First-principles data

Within HISS, substitutional Ge on the Si site complexed with substitutional C on the Si site in α-quartz O₂Si (M_tot = 1 μ_B at q = +1, M_tot = 0 μ_B at q = 0) (remark: one vibration describes it poorly; from an extrapolated curve; such values missed their lab check) is found to have a Huang Rhys factor (charge +1, from the geometry of charge 0) of 87. Interstitial Fe in α-Al2O3 [R-3c] (net spin 1 μB at charge -1 and 2 μB at charge -2) was studied in hybrid DFT (HSE06) (remark: one charge is never the lowest (negative U); the spin is unsure; a lower electronic state was found; one vibration describes it poorly; such values missed their lab check), where its Huang Rhys factor (charge -1, from the geometry of charge -2) equals 37, its effective phonon energy (charge -1, along the -1/-2 configuration coordinate) equals 41 meV and its effective phonon energy (charge -2, along the -1/-2 configuration coordinate) equals 43 meV. A F interstitial defect complexed with a vacancy on the Ga sublattice in wurtzite GaN [No. 186] (M_tot = 0 μ_B at q = -2, M_tot = 1 μ_B at q = -3) was studied in hybrid DFT (HSE06) (remark: a lower electronic state was found; one charge is never the lowest (negative U); one vibration describes it poorly; from an extrapolated curve; such values missed their lab check), where its Huang Rhys factor (charge -3, from the geometry of charge -2) equals 120. Within hybrid DFT (HSE06), an O self-interstitial complexed with a H interstitial defect in monoclinic Ga₂O₃ (M_tot = 0 μ_B at q = +1, M_tot = 1 μ_B at q = 0) (remark: a lower electronic state was found; one charge is never the lowest (negative U); one vibration describes it poorly; such values missed their lab check) is found to have a Huang Rhys factor (charge +1, from the geometry of charge 0) of 74, an effective phonon energy (charge +1, along the +1/0 configuration coordinate) of 41 meV and an effective phonon energy (charge 0, along the +1/0 configuration coordinate) of 43 meV. Within DD-r2SCAN, Au on Zr's site in monoclinic ZrO2 [P21/c] (net spin 1 μB at charge -2 and 0 μB at charge -3, in a metastable form at charge -2) (remark: it has rearranged away from the named sites; one vibration describes it poorly; such values missed their lab check) is found to have a Huang Rhys factor (charge -2, from the geometry of charge -3) of 94, an effective phonon energy (charge -2, along the -2/-3 configuration coordinate) of 16 meV, a Huang Rhys factor (charge -3, from the geometry of charge -2) of 85 and an effective phonon energy (charge -3, along the -2/-3 configuration coordinate) of 18 meV. Within hybrid DFT (HSE06), substitutional Ge on the Y site in cubic O₃Y₂ [No. 206] (6-fold O-coordinated Y site, mean distance 2.28 Å, total magnetic moment 0 μB for q = -1 and 1 μB for q = -2, metastable configuration for q = -1) (remark: one vibration describes it poorly; such values missed their lab check) is found to have a Huang Rhys factor (charge -1, from the geometry of charge -2) of 61, an effective phonon energy (charge -1, along the -1/-2 configuration coordinate) of 22 meV and an effective phonon energy (charge -2, along the -1/-2 configuration coordinate) of 20 meV. Substitutional P on the Al site in 2H-AlN (total spin moment of 1 μB in the +1 charge state and 0 μB in the 0 charge state, with a metastable structure in the 0 charge state) was studied in DFT (r2SCAN) (remark: one charge is never the lowest (negative U); one vibration describes it poorly; such values missed their lab check), where its Huang Rhys factor (charge +1, from the geometry of charge 0) equals 39, its effective phonon energy (charge +1, along the +1/0 configuration coordinate) equals 49 meV, its Huang Rhys factor (charge 0, from the geometry of charge +1) equals 46, its effective phonon energy (charge 0, along the +1/0 configuration coordinate) equals 43 meV and its emission width at 0 K (hole capture at charge 0) equals 0.54 eV. O on C's site next to interstitial H in 4H-SiC [P63mc] (on the hexagonal site of C, net spin 0 μB at charge +3 and 1 μB at charge +2) was studied in DFT (r2SCAN) (remark: one charge is never the lowest (negative U); the pair isn't bound at some charges; one vibration describes it poorly; such values missed their lab check), where its Huang Rhys factor (charge +3, from the geometry of charge +2) equals 17, its effective phonon energy (charge +3, along the +3/+2 configuration coordinate) equals 52 meV, its Huang Rhys factor (charge +2, from the geometry of charge +3) equals 13 and its effective phonon energy (charge +2, along the +3/+2 configuration coordinate) equals 48 meV. Within DFT (r2SCAN), Be on Ga's site next to a vacancy of As in zinc-blende GaAs [F-43m] (net spin 1 μB at charge -1 and 0 μB at charge -2) (remark: one charge is never the lowest (negative U); the pair isn't bound at some charges; one vibration describes it poorly; such values missed their lab check) is found to have a Huang Rhys factor (charge -1, from the geometry of charge -2) of 41, an effective phonon energy (charge -1, along the -1/-2 configuration coordinate) of 8 meV, a Huang Rhys factor (charge -2, from the geometry of charge -1) of 35, an effective phonon energy (charge -2, along the -1/-2 configuration coordinate) of 13 meV and an emission width at 0 K (hole capture at charge -2) of 0.11 eV. Within DFT (r2SCAN), substitutional Cd on the Ti site in tetragonal O₃SrTi [No. 140] (M_tot = 0 μ_B at q = 0, M_tot = 1 μ_B at q = -1) (remark: one charge is never the lowest (negative U); one vibration describes it poorly; depends on the cell's size; may include a distortion of the host itself; from an extrapolated curve; such values missed their lab check) is found to have a Huang Rhys factor (charge 0, from the geometry of charge -1) of 63 and a Huang Rhys factor (charge -1, from the geometry of charge 0) of 150. Within DFT (r2SCAN), a vacancy on the Zn sublattice in cubic SZn (M_tot = 0 μ_B at q = 0, M_tot = 1 μ_B at q = -1) (remark: the spin is unsure; one charge is never the lowest (negative U); one vibration describes it poorly; less sure for a partly filled level; from an extrapolated curve; such values missed their lab check) is found to have a Huang Rhys factor (charge 0, from the geometry of charge -1) of 35. Within DFT (r2SCAN), a vacancy on the In sublattice complexed with substitutional Ga on the In site in cubic In₂O₃ (6-fold O-coordinated In site (mean distance 2.19 Å) and 6-fold O-coordinated In site (mean distance 2.19 Å), total magnetic moment 0 μB for q = -1 and 1 μB for q = -2, metastable configuration for q = -1) (remark: a lower electronic state was found; one charge is never the lowest (negative U); one vibration describes it poorly; such values missed their lab check) is found to have a Huang Rhys factor (charge -1, from the geometry of charge -2) of 23, an effective phonon energy (charge -1, along the -1/-2 configuration coordinate) of 50 meV and an effective phonon energy (charge -2, along the -1/-2 configuration coordinate) of 26 meV.